First-principles data

formula & theory & remark & static dielectric constant ε$_0$ \\
\hline
amorphous In-Sn-Ga-Al-O (cation ratio In:Sn:Ga:Al = 48:25:18:9) & r2SCAN & a learned potential made the glass & 14.1 \\
amorphous Ti-La-O (cation ratio Ti:La = 60:40) & r2SCAN & a learned potential made the glass & 25.5 \\
amorphous Al-Y-Si-O (cation ratio Al:Y:Si = 48:31:21) & r2SCAN & a learned potential made the glass & 9.53 \\
amorphous Hf-La-Ta-Si-O (cation ratio Hf:La:Ta:Si = 37:31:25:7) & r2SCAN & a learned potential made the glass & 18.6 \\
amorphous Al53Hf47 oxide & r2SCAN & a learned potential made the glass & 12.7 \\
amorphous Al-Hf-Nb-O (cation ratio Al:Hf:Nb = 70:23:7) & r2SCAN & a learned potential made the glass & 12.1 \\
amorphous Hf50Ti45La5 oxide & r2SCAN & a learned potential made the glass & 23.6 \\
amorphous Ta74Si26 oxide & r2SCAN & a learned potential made the glass & 11.8 \\
amorphous La-Zr-Te-O (cation ratio La:Zr:Te = 53:40:7) & r2SCAN & a learned potential made the glass & 24.3 \\
amorphous Ge48Se38Te14 & r2SCAN & a learned potential made the glass & 23.8 \\
amorphous In60Zn40 oxide & r2SCAN & a learned potential made the glass & 14.4 \\
amorphous Ti-Si-Hf-Al-O (cation ratio Ti:Si:Hf:Al = 50:30:13:7) & r2SCAN & a learned potential made the glass & 13.9 \\
amorphous (Zr$_{0.71}$Si$_{0.29}$)O$_2$ & r2SCAN & a learned potential made the glass & 16.1 \\
amorphous Hf/Sr-doped Al$_2$O$_3$ (17 cation % Hf and 6 cation % Sr) & r2SCAN & a learned potential made the glass & 10.7 \\
amorphous Sn-Zn-Al-Ga-O (cation ratio Sn:Zn:Al:Ga = 33:30:23:14) & r2SCAN & a learned potential made the glass & 11.6 \\
amorphous Si$_{0.135}$C$_{0.757}$N$_{0.108}$:H (26 at.% H, ρ = 2.795 g/cm³) & r2SCAN & a learned potential made the glass & 10.8 \\